Simulation summary

Calculations on the reaction Hf-O + NH3 → Hf-NH2 + H-O of one molecule with one Hf-O bond in La2Hf2O7 glass (TS, representative 2.02 Å bond, attacked Hf with 6 O neighbours, leaving O with 2 Hf + 1 La neighbours at 104° and 138° to the bond) with r²SCAN+rVV10 (remark: a learned potential made the glass; other bonds change too; the attacked bond doesn't fully break) yield a Bader effective charge of the Hf being attacked of 2.61 e, a net Bader charge on the departing O of -1.34 e, a net atomic charge of the molecule's N from Bader analysis of -1.37 e and a partial charge (Bader) on the transferred H of 0.54 e.